First-principles data

crystal  case  method  remark  result
wurtzite Al0.75Sc0.25N carrying Ti on the cation sublattice at 8.33% site occupancy and C on the anion sublattice at 8.33% site occupancy  cell relaxed to zero stress, single Al32Sc12Ti4C4N44 SQS, all units switched together via the layered hexagonal phase  r2SCAN+rVV10  not checked against measurements  switching barrier 92.1 meV per formula unit; energy of the reversed state relative to the start, with the dopants left in place 29.7 meV per formula unit; spontaneous polarization (half the charge switched along c) 109.1 μC/cm²
polar orthorhombic (Pca21) Hf0.5Zr0.5O2 with Ba on 6.25% of the cation sites and Nb on 12.5% of the cation sites  stress-free, one quasi-random Hf13Zr13Nb4Ba2O64 cell, uniform polarization reversal with oxygen crossing the cation planes, through Pbcm  r²SCAN  not checked against measurements  switching barrier 89.9 meV per formula unit; energy of the reversed state relative to the start, with the dopants left in place 2.1 meV per formula unit; spontaneous polarization (half the charge switched along c) 66.2 μC/cm²
Zn/Si co-substituted wurtzite Al0.67Sc0.33N with cation-site fractions of 4.17% Zn and 4.17% Si  cell relaxed to zero stress, single Al28Sc16Si2Zn2N48 SQS, all units switched together via the layered hexagonal phase  r²SCAN  not checked against measurements  switching barrier 98.8 meV per formula unit; energy of the reversed state relative to the start, with the dopants left in place 3.3 meV per formula unit; spontaneous polarization (half the charge switched along c) 113.3 μC/cm²
polar orthorhombic (Pca2_1) HfO2, La on 12.5% of cation sites, Si on 6.25% of cation sites, compensating O vacancies on 3.12% of O sites  fully relaxed at zero stress, one Hf26La4Si2O62 special quasirandom structure, uniform switching path that exchanges the polar and spacer layers  r2SCAN+rVV10  not checked against measurements; probably an upper bound  switching barrier 58.4 meV per formula unit
Zn/Ge co-substituted wurtzite GaN with cation-site fractions of 16.7% Zn and 16.7% Ge  cell relaxed to zero stress, single Ga32Zn8Ge8N48 SQS, all units switched together via the layered hexagonal phase  r2SCAN+rVV10  not checked against measurements  switching barrier 460.3 meV per formula unit; energy of the reversed state relative to the start, with the dopants left in place 0.4 meV per formula unit; spontaneous polarization (half the charge switched along c) 134.5 μC/cm²
polar orthorhombic (Pca21) HfO2 with La on 6.25% of the cation sites and Nb on 6.25% of the cation sites  (001) film at 0% biaxial strain, one quasi-random Hf28La2Nb2O64 cell, lowest unconstrained path found for polarization reversal in 32 formula units  GGA-PBEsol  not checked against measurements  switching barrier 38.5 meV per formula unit
Ga-doped polar orthorhombic Hf0.5Zr0.5O2 (Pca2₁) with Ga on 12.5% of cation sites and charge-compensating vacancies on 3.12% of O sites  (111) film, ε_xx = ε_yy = +2%, single SQS cell (Hf14Zr14Ga4O62), lowest unconstrained switching pathway found, 32 f.u. switched  r2SCAN+rVV10  not checked against measurements; the polar phase is strongly distorted  switching barrier 58.7 meV per formula unit
layer-doped Pca21 HfO2 (Sr cation fraction 6.25%, adjacent cation planes parallel to the ab plane filled in succession, charge compensated by vacancies on 3.12% of the O sublattice)  Hf30Sr2O62 simulation cell under stress-free conditions, homogeneous 180° switching with the roles of the ferroelectric and spacer layers reversed  LDA  not checked against measurements  switching barrier 96.3 meV per formula unit; energy of the reversed state relative to the start, with the dopants left in place 58.6 meV per formula unit; spontaneous polarization (half the charge switched along c) 49.0 μC/cm²
polar orthorhombic (Pca21) ZrO2 with In on 6.25% of the cation sites and compensating vacancies on 1.56% of the O sites  (111) film at 0% biaxial strain, one quasi-random Zr30In2O63 cell, lowest unconstrained path found for polarization reversal in 32 formula units  HSE06 on r2SCAN+rVV10 geometries  not checked against measurements  switching barrier 28.8 meV per formula unit
wurtzite AlN with Si on 6.25% of the cation sites and compensating vacancies on 2.08% of the cation sites  (0001) film at -2% biaxial strain, one quasi-random Al44Si3N48 cell, lowest unconstrained path found for polarization reversal in 48 formula units  GGA-PBEsol  not checked against measurements  switching barrier 78.3 meV per formula unit
polar orthorhombic (Pca21) HfO2 with Be on 3.12% of the cation sites and compensating vacancies on 1.56% of the O sites  (001) film at +2% biaxial strain, one quasi-random Hf31BeO63 cell, lowest unconstrained path found for polarization reversal in 32 formula units  LDA  not checked against measurements; the path passes a structure below both polar states  switching barrier 25.3 meV per formula unit
polar orthorhombic (Pca21) ZrO2 with La on 6.25% of the cation sites and H on 3.12% of the anion sites  fully relaxed at zero stress, one Zr30La2O62H2 special quasirandom structure, uniform switching path that exchanges the polar and spacer layers  LDA  not checked against measurements  switching barrier 54.6 meV per formula unit; energy of the reversed state relative to the start, with the dopants left in place 34.2 meV per formula unit; spontaneous polarization (half the charge switched along c) 52.2 μC/cm²
Mg-doped polar orthorhombic Hf0.75Zr0.25O2 (Pca2₁) with Mg on 6.25% of cation sites and charge-compensating vacancies on 3.12% of O sites  unstressed, one Hf23Zr7Mg2O62 SQS, uniform polarization inversion, polar → tetragonal → reversed polar  r2SCAN+rVV10  not checked against measurements  switching barrier 39.3 meV per formula unit; energy of the reversed state relative to the start, with the dopants left in place 4.0 meV per formula unit; spontaneous polarization (half the charge switched along c) 46.4 μC/cm²
cation-codoped polar orthorhombic HfO2 containing La (6.25% of cation sites) and Ta (6.25% of cation sites)  (001) film, 0% biaxial strain, Hf28La2Ta2O64 SQS cell, homogeneous polarization switching with polar and spacer layers interchanged  HSE06 on r2SCAN+rVV10 geometries  not checked against measurements  switching barrier 57.1 meV per formula unit
ZrO2, polar orthorhombic phase (Pca21)  (011) film, ε_biax = -2%, homogeneous ferroelectric switching with a tetragonal intermediate structure  LDA  not checked against measurements  switching barrier 31.3 meV per formula unit; spontaneous polarization (half the charge switched along c) 59.8 μC/cm²
Ba-doped polar orthorhombic ZrO2 (Pca2₁) with Ba on 6.25% of cation sites and charge-compensating vacancies on 3.12% of O sites  (111) film, ε_xx = ε_yy = -2%, single SQS cell (Zr30Ba2O62), lowest unconstrained switching pathway found, 32 f.u. switched  r²SCAN  not checked against measurements; the path passes a structure below both polar states  switching barrier 22.3 meV per formula unit
polar orthorhombic (Pca21) ZrO2 with Y on 6.25% of the cation sites and Cl on 3.12% of the anion sites  σ = 0, Zr30Y2O62Cl2 SQS (one configuration), homogeneous P reversal through Pbcm, O anions traversing the metal planes  r2SCAN+rVV10  not checked against measurements  switching barrier 106.3 meV per formula unit; energy of the reversed state relative to the start, with the dopants left in place 1.6 meV per formula unit; spontaneous polarization (half the charge switched along c) 62.1 μC/cm²
wurtzite Al0.75Sc0.25N carrying Ca on the cation sublattice at 4.17% site occupancy and O on the anion sublattice at 4.17% site occupancy  0 GPa, one Al34Sc12Ca2N46O2 quasirandom supercell, lowest of the unconstrained ferroelectric switching paths found, 48 formula units  HSE06 on r2SCAN+rVV10 geometries  not checked against measurements  switching barrier 66.7 meV per formula unit
Li/Hf co-substituted wurtzite GaN with cation-site fractions of 8.33% Li and 16.7% Hf  0 GPa, one Ga36Hf8Li4N48 quasirandom supercell, lowest of the unconstrained ferroelectric switching paths found, 48 formula units  HSE06 on r2SCAN+rVV10 geometries  not checked against measurements  switching barrier 73.6 meV per formula unit
wurtzite GaN with Zn on 16.7% of the cation sites and Zr on 16.7% of the cation sites  (0001) film at +2% biaxial strain, one quasi-random Ga32Zn8Zr8N48 cell, uniform polarization reversal through the layered hexagonal structure  LDA  not checked against measurements  switching barrier 271.8 meV per formula unit; energy of the reversed state relative to the start, with the dopants left in place -3.7 meV per formula unit; spontaneous polarization (half the charge switched along c) 112.9 μC/cm²
Ca-doped polar orthorhombic Hf0.5Zr0.5O2 (Pca2₁) with Ca on 6.25% of cation sites and charge-compensating vacancies on 3.12% of O sites  (111) film, ε_xx = ε_yy = +2%, single SQS cell (Hf15Zr15Ca2O62), lowest unconstrained switching pathway found, 32 f.u. switched  LDA  not checked against measurements  switching barrier 26.5 meV per formula unit
cation-codoped polar orthorhombic Hf0.5Zr0.5O2 containing Sc (9.38% of cation sites) and V (9.38% of cation sites)  σ = 0, Hf13Zr13Sc3V3O64 SQS (one configuration), homogeneous P reversal through Pbcm, O anions traversing the metal planes  r²SCAN  not checked against measurements  switching barrier 131.9 meV per formula unit; energy of the reversed state relative to the start, with the dopants left in place 1.0 meV per formula unit; spontaneous polarization (half the charge switched along c) 78.4 μC/cm²
Zn/Ti co-substituted wurtzite AlN with cation-site fractions of 8.33% Zn and 8.33% Ti  (0001) film, ε_xx = ε_yy = +2%, single SQS cell (Al40Zn4Ti4N48), lowest unconstrained switching pathway found, 48 f.u. switched  LDA  not checked against measurements  switching barrier 72.7 meV per formula unit
Nd-doped polar orthorhombic HfO2 (Pca2₁) with Nd on 6.25% of cation sites and charge-compensating vacancies on 1.56% of O sites  Hf30Nd2O63 SQS (one configuration), (111) film strained biaxially by -2%, collective polarization reversal, anions crossing the cation planes, Pbcm-mediated  r2SCAN+rVV10  not checked against measurements  switching barrier 142.2 meV per formula unit; energy of the reversed state relative to the start, with the dopants left in place 10.2 meV per formula unit; spontaneous polarization (half the charge switched along c) 65.3 μC/cm²; spontaneous polarization (normal to the film) 39.0 μC/cm²